First-principles data

crystal; case; theory; nearest surface Ir distance from adsorbate N [angstrom]; r(N–N) within the adsorbate [angstrom]
N₂ on Ir(111) with 2.5 Me-amd nm⁻² preadsorbed; 1.61 nm² cell, Me-amd: N,N'-dimethylacetamidinate; rev-vdW-DF2; 1.89; 1.13